First-principles data

r²SCAN+rVV10 gives the reaction [I]* + Ru(EtCp)2 → EtCp* + [I]Ru(EtCp) (Ru(EtCp)2 = bis(ethylcyclopentadienyl)ruthenium) at a full inhibitor layer of iodoethane (bound by EtI → C2H5* + I*; 1.7 per nm²) on pristine TiN(100) (1.78 nm² cell) (remark: not checked against measurements) a reaction energy from the separated reactants to the separated products of 2.00 eV.